First-principles data

Q: What does DFT (PBEsol) give for an In_i (q = 0) center in In2AgAu9 in P4/mmm, tetragonal (24-atom supercell, elemental reference states)?
A: The formation energy is 3.9 eV.

Task: estimate the r2SCAN meta-GGA result for the (100) surface of InAl2As2Sb in I-4m2 (6.3 Å film).
Answer: electron affinity 4.8 eV